Simulation summary

| compound | space group | functional | volume [Å³ per atom] |
|---|---|---|---|
| SnGeAs4Te8 | C2/m | r²SCAN+rVV10 | 28.5 |